DFT results

According to r2SCAN+rVV10, orthorhombic AlHSe (#61) has a formation energy from the elements of -0.54 eV/atom. According to HSE06, orthorhombic rubidium hydroxide (#36) has a formation energy from the elements of -1.31 eV/atom. Measurements on RbOH (P21/m) find a formation enthalpy of -98.9 kcal/mol (298 K). According to r2SCAN, Lu2CoIn (Fm-3m) has a formation energy from the elements of -0.33 eV/atom. At the r2SCAN+rVV10 level, tetragonal CsMn$_2$Be$_2$As$_3$ (#99) shows a formation energy from the elements of -0.43 eV/atom. At the r2SCAN+U level, orthorhombic FeTi$_3$O$_8$ (#65) shows a formation energy from the elements of -2.76 eV/atom. At the r2SCAN level, orthorhombic Tl$_3$Zn$_2$F$_7$ (#65) shows a formation energy from the elements of -2.27 eV/atom. At the r2SCAN level, monoclinic YBe$_2$F$_7$ (#12) shows a formation energy from the elements of -3.81 eV/atom. At the HSEsol level, Ag2HgI4 (I-4) shows a formation energy from the elements of -0.38 eV/atom.